Simulation summary

Formula & Symmetry & Functional & Remark & Result & expt. \\
\hline
BeNaPO₄ & P2₁/c & r²SCAN+rVV10 & - & magnetic moment per atom 0.0 μB per atom & - \\
Co₂AsP₃ & P2₁ & r2SCAN & - & computed minimum vertical gap between the valence and conduction bands 0.61 eV & - \\
RbCuTiTe3 & C2221 & r2SCAN & without LO-TO splitting & highest optical phonon frequency at Γ 321 cm^-1 & - \\
BiRbO₂ & R3̄m & r2SCAN & - & ΔHf -1.3 eV atom⁻¹ & - \\
Co₂LiP₂ & I4/mmm & PBEsol & - & ΔHf -0.7 eV atom⁻¹ & - \\
PbSrO₃ & R3c & r2SCAN & - & ρ 7.63 g/cm³; energy above the convex hull of competing phases 22 meV atom⁻¹; cohesive energy per atom 4.54 eV atom⁻¹ & PbSrO3 (orthorhombic distorted perovskite, Pnma): density 7.79 g/cm³ \\
CdAgTlSe₂ & P2/m & r²SCAN+rVV10 & - & ε(0) 23 & - \\
Fe₂CaP₂ & I4/mmm & PBEsol & - & computed bandgap 0.0 eV & - \\
CuBa₂O₂F & R3̄m & r2SCAN & - & ρ 5.01 g/cm³; energy above the convex hull of competing phases 23 meV atom⁻¹; cohesive energy per atom 5.00 eV atom⁻¹ & - \\
Ti₂Lu₃Na₇O₁₂ & C2/m & HSE06 & - & mean atomic volume 12 Å^3/atom & - \\
MgPtAl & F-43m & r2SCAN & - & ρ 7.39 g/cm³; energy above the convex hull of competing phases 141 meV atom⁻¹; cohesive energy per atom 4.44 eV atom⁻¹; density of states at the Fermi level 0.43 per eV per atom & - \\
B2 IrY & - & r2SCAN & the magnetic order is undecided & magnetic moment per atom 0.0 μB per atom & - \\
TlAuS2 & I-42d & r²SCAN with spin-orbit coupling & - & energy gap at the r²SCAN level with spin–orbit interaction 0.15 eV & - \\
MnHgS₂ & P4̄m2 & r2SCAN & - & mh* along the heaviest direction 3.22 m_0; separation ΔE between the top valence band and the next lower band at the hole band edge 0.23 eV; smallest splitting between the lowest and next conduction bands near the conduction band minimum 1.60 eV; minimum energy spacing between the highest and second-highest valence bands near the band edge 0.07 eV & - \\
SrGa2S4 & Cccm & r2SCAN & - & magnetic moment per atom 0.0 μB per atom & - \\
PtPdSi & I4̄m2 & isotropic Eliashberg theory in PBEsol & - & superconducting Tc within the isotropic approximation to Eliashberg theory 0.0 K & - \\